Simulation summary

Calculations on an H atom (neighbours Ga at 1.65 Å (which has 4 O), In at 2.38 Å (3 O); nearest O at 2.71 and 2.73 Å) at an O vacancy holding one H (charge 0; as H on metal; the missing O was bonded to 2 In and 1 Ga; nearest metals Ga at 1.8 Å, In at 2.4 Å, In at 2.5 Å, Ga at 3.1 Å and Zn at 3.2 Å) in amorphous phase of In-Ga-Zn-O with 3:1:2 cation stoichiometry with r²SCAN (remark: a learned potential made the glass; it may ionize in a larger cell; this form is never the stable one in HSE06) yield a s-like net spin within the atom's PAW radius of 0.027 electrons. With r²SCAN, we obtain for an In atom (neighbours O at 2.06, 2.14, 2.18 and 2.24 Å; nearest metal In at 3.29 Å; 1.95 Å from the defect) with the most spin in its sphere at an O vacancy with one H 2.5 Å away (charge 0; as H on metal; the missing O was bonded to 3 In and 1 Zn; the metals nearest to the vacant site are In at 2.0 Å, In at 2.4 Å, In at 2.5 Å, In at 2.5 Å and Zn at 3.7 Å) in a-InZnO (In:Zn = 5:1) (remark: a learned potential made the glass; it may ionize in a larger cell; this form is never the stable one in HSE06) a s-like net spin within the atom's PAW radius of 0.110 electrons, a spin-up minus spin-down p occupancy of the atom's PAW sphere of 0.082 electrons and a spin-up minus spin-down d occupation in the atom's PAW sphere of 0.003 electrons. Calculations on a Ga atom (neighbours O at 1.84, 1.86 and 2.16 Å; nearest metal Zn at 2.99 Å; 2.95 Å from the defect) with the most spin in its sphere at an O vacancy with one H 3.6 Å away (charge 0; as H on metal; the missing O was bonded to 1 In, 2 Ga and 1 Zn; the metals nearest to the vacant site are Ga at 1.8 Å, Zn at 2.7 Å, Ga at 3.0 Å, Ga at 3.4 Å and Ga at 3.7 Å) in InGaZnO4 (amorphous, low density, 4.75 g/cm³) with LAK on r2SCAN geometries (remark: a learned potential made the glass; this form is never the stable one in HSE06) yield a s-like net spin within the atom's PAW radius of 0.215 electrons, a spin-up minus spin-down p occupancy of the atom's PAW sphere of 0.112 electrons and a spin-up minus spin-down d occupation in the atom's PAW sphere of 0.003 electrons. Calculations on a Ga atom (neighbours O at 1.86, 1.90, 1.91 and 2.17 Å; nearest metal Zn at 2.82 Å; 1.83 Å from the defect) at an O vacancy with one H 2.4 Å away (charge 0; as H on metal; the missing O was bonded to 1 Ga and 2 Zn; the metals nearest to the vacant site are Zn at 1.6 Å, Ga at 1.8 Å, Ga at 2.7 Å, Zn at 2.9 Å and Zn at 3.4 Å) in amorphous phase of In-Ga-Zn-O with 1:3:6 cation stoichiometry with HSE06 on r2SCAN geometries (remark: a learned potential made the glass; this form is never the stable one in HSE06) yield a s-like net spin within the atom's PAW radius of 0.058 electrons, a spin-up minus spin-down p occupancy of the atom's PAW sphere of 0.057 electrons and a spin-up minus spin-down d occupation in the atom's PAW sphere of 0.011 electrons. Calculations on an O atom (neighbours Ga at 1.89 Å (which has 5 O), Zn at 2.11 Å (4 O), In at 2.11 Å (4 O), Zn at 2.13 Å (4 O); 3.5 Å from the defect) at an O vacancy holding one H (charge 0; as H on metal; the missing O was bonded to 1 In, 1 Ga and 1 Zn; nearest metals Ga at 1.9 Å, Zn at 2.0 Å, In at 2.1 Å, In at 3.2 Å and In at 3.2 Å) in amorphous phase of In-Ga-Zn-O with 2:3:1 cation stoichiometry with r²SCAN (remark: a learned potential made the glass; it may ionize in a larger cell; this form is never the stable one in HSE06) yield a s-like net spin within the atom's PAW radius of 0.004 electrons and a spin-up minus spin-down p occupancy of the atom's PAW sphere of 0.046 electrons. Calculations on an In atom (neighbours O at 2.06, 2.10, 2.16, 2.22 and 2.29 Å; nearest metal Ga at 2.84 Å; 2.72 Å from the defect) at an O vacancy holding one H (charge 0; as H on metal; the missing O was bonded to 3 In and 1 Ga; nearest metals Ga at 1.7 Å, In at 2.2 Å, In at 2.7 Å, In at 2.8 Å and Ga at 3.5 Å) in a-InGaO (In:Ga = 1:1) with r²SCAN (remark: a learned potential made the glass; this form is never the stable one in HSE06) yield a s-like net spin within the atom's PAW radius of 0.023 electrons, a spin-up minus spin-down p occupancy of the atom's PAW sphere of 0.023 electrons and a spin-up minus spin-down d occupation in the atom's PAW sphere of 0.012 electrons. With HSE06 on r2SCAN geometries, we obtain for an O atom (neighbours Ga at 2.03 Å (which has 4 O), Zn at 2.03 Å (4 O), In at 2.13 Å (4 O), In at 2.20 Å (6 O); 2.61 Å from the defect) at an O vacancy with one H 3.1 Å away (charge 0; as H on metal; the missing O was bonded to 2 In and 2 Ga; the metals nearest to the vacant site are Zn at 2.2 Å, In at 2.2 Å, In at 2.3 Å, In at 2.5 Å and Ga at 3.6 Å) in amorphous phase of In-Ga-Zn-O with 3:2:1 cation stoichiometry (remark: a learned potential made the glass; it may ionize in a larger cell; this form is never the stable one in HSE06) a s-like net spin within the atom's PAW radius of 0.006 electrons and a spin-up minus spin-down p occupancy of the atom's PAW sphere of 0.044 electrons. Calculations on an O atom (neighbours Ga at 1.84 Å (which has 5 O), Ga at 1.85 Å (3 O), Zn at 2.04 Å (5 O); 3.39 Å from the defect) at an O vacancy with two H 2.3 and 2.4 Å away (charge +1; as H2; the missing O was bonded to 3 Ga; the metals nearest to the vacant site are Ga at 1.7 Å, Ga at 2.6 Å, Ga at 2.8 Å, Ga at 2.9 Å and Ga at 3.4 Å) in a-GaZnO (Ga:Zn = 5:1) with HSE06 on r2SCAN geometries (remark: a learned potential made the glass; this form is never the stable one in HSE06) yield a s-like net spin within the atom's PAW radius of 0.008 electrons and a spin-up minus spin-down p occupancy of the atom's PAW sphere of 0.061 electrons. With r²SCAN, we obtain for an O atom (neighbours Zn at 2.09 Å (which has 5 O), Zn at 2.14 Å (5 O), In at 2.22 Å (6 O), In at 2.25 Å (5 O); 2.76 Å from the defect) at an O vacancy with one H 3.6 Å away (charge 0; as H on metal; the missing O was bonded to 3 In; the metals nearest to the vacant site are In at 2.0 Å, In at 2.0 Å, In at 2.7 Å, In at 3.4 Å and In at 3.5 Å) in amorphous In-Zn oxide (In:Zn = 2:1) (remark: a learned potential made the glass; it may ionize in a larger cell; this form is never the stable one in HSE06) a s-like net spin within the atom's PAW radius of 0.005 electrons and a spin-up minus spin-down p occupancy of the atom's PAW sphere of 0.049 electrons. Calculations on a Ga atom (neighbours O at 1.80, 1.83 and 1.89 Å; H at 1.58 Å; nearest metal Zn at 2.82 Å; 1.58 Å from the defect) at an O vacancy holding one H (charge 0; as H on metal; the missing O was bonded to 2 Ga and 1 Zn; nearest metals Ga at 1.8 Å, Ga at 1.8 Å, Zn at 1.9 Å, Zn at 3.3 Å and Zn at 3.4 Å) in a-GaZnO (Ga:Zn = 1:5) with HSE06 on r2SCAN geometries (remark: a learned potential made the glass; it may ionize in a larger cell; this form is never the stable one in HSE06) yield a s-like net spin within the atom's PAW radius of 0.001 electrons, a spin-up minus spin-down p occupancy of the atom's PAW sphere of 0.007 electrons and a spin-up minus spin-down d occupation in the atom's PAW sphere of 0.009 electrons. With r²SCAN, we obtain for a Ga atom (neighbours O at 1.87, 1.91 and 1.96 Å; nearest metal Ga at 2.89 Å; 1.64 Å from the defect) with the most spin in its sphere at an O vacancy with one H 2.4 Å away (charge 0; as H on metal; the missing O was bonded to 3 In and 1 Ga; the metals nearest to the vacant site are Ga at 1.6 Å, In at 2.3 Å, In at 2.5 Å, In at 3.6 Å and Ga at 3.8 Å) in amorphous In-Ga-Zn oxide (In:Ga:Zn = 3:1:1) (remark: a learned potential made the glass; it may ionize in a larger cell; this form is never the stable one in HSE06) a s-like net spin within the atom's PAW radius of 0.173 electrons, a spin-up minus spin-down p occupancy of the atom's PAW sphere of 0.089 electrons and a spin-up minus spin-down d occupation in the atom's PAW sphere of 0.006 electrons. Calculations on an O atom (neighbours Ga at 1.94 Å (which has 4 O), Zn at 2.05 Å (4 O), In at 2.11 Å (6 O); 2.52 Å from the defect) at an O vacancy holding one H (charge 0; as H on metal; the missing O was bonded to 2 In and 1 Ga; nearest metals Ga at 1.6 Å, In at 1.7 Å, Ga at 3.3 Å, In at 3.4 Å and Zn at 3.5 Å) in amorphous In-Ga-Zn oxide (In:Ga:Zn = 2:1:2) with HSE06 on r2SCAN geometries (remark: a learned potential made the glass; it may ionize in a larger cell; this form is never the stable one in HSE06) yield a s-like net spin within the atom's PAW radius of 0.006 electrons and a spin-up minus spin-down p occupancy of the atom's PAW sphere of 0.055 electrons. With HSE06 on r2SCAN geometries, we obtain for an H atom (neighbours Zn at 1.75 Å (which has 2 O), Zn at 1.87 Å (3 O); nearest O at 2.94 and 3.02 Å) at an O vacancy holding one H (charge 0; as H on metal; the missing O was bonded to 1 In and 3 Zn; nearest metals Zn at 1.7 Å, Zn at 2.0 Å, Zn at 2.2 Å, In at 2.7 Å and Zn at 3.2 Å) in a-InZnO (In:Zn = 1:5) (remark: a learned potential made the glass) a s-like net spin within the atom's PAW radius of 0.031 electrons. Calculations on a Zn atom (neighbours O at 1.95, 1.97, 2.04 and 2.05 Å; nearest metal Zn at 2.84 Å; 6.15 Å from the defect) at an O vacancy holding one H (charge 0; as H on metal; the missing O was bonded to 1 In and 2 Zn; nearest metals Zn at 1.8 Å, Zn at 1.9 Å, In at 2.5 Å, Zn at 2.8 Å and In at 3.0 Å) in amorphous phase of In-Ga-Zn-O with 1:1:4 cation stoichiometry with LAK on r2SCAN geometries (remark: a learned potential made the glass; this form is never the stable one in HSE06) yield a s-like net spin within the atom's PAW radius of 0.002 electrons, a spin-up minus spin-down p occupancy of the atom's PAW sphere of 0.002 electrons and a spin-up minus spin-down d occupation in the atom's PAW sphere of 0.001 electrons. Calculations on an O atom (neighbours Ga at 1.91 Å (which has 4 O), Ga at 1.92 Å (3 O), In at 2.24 Å (6 O); H at 2.28 Å; 1.93 Å from the defect) at an O vacancy with one H 3.7 Å away (charge 0; as H on metal; the missing O was bonded to 3 Ga; the metals nearest to the vacant site are Ga at 1.7 Å, In at 2.2 Å, In at 2.3 Å, In at 3.0 Å and Ga at 3.4 Å) in a-InGaO (In:Ga = 1:2) with LAK on r2SCAN geometries (remark: a learned potential made the glass; this form is never the stable one in HSE06) yield a s-like net spin within the atom's PAW radius of 0.009 electrons and a spin-up minus spin-down p occupancy of the atom's PAW sphere of 0.065 electrons. With LAK on r2SCAN geometries, we obtain for a Ga atom (neighbours O at 1.85, 1.87 and 1.90 Å; nearest metal Zn at 2.78 Å; 1.83 Å from the defect) with the most spin in its sphere at an O vacancy holding one H (charge 0; as H on metal; the missing O was bonded to 1 In, 1 Ga and 1 Zn; nearest metals Zn at 1.7 Å, Ga at 1.8 Å, In at 2.3 Å, Zn at 3.4 Å and Zn at 3.5 Å) in amorphous In-Ga-Zn oxide (In:Ga:Zn = 5:1:6) (remark: a learned potential made the glass; it may ionize in a larger cell; this form is never the stable one in HSE06) a s-like net spin within the atom's PAW radius of 0.095 electrons, a spin-up minus spin-down p occupancy of the atom's PAW sphere of 0.104 electrons and a spin-up minus spin-down d occupation in the atom's PAW sphere of 0.007 electrons.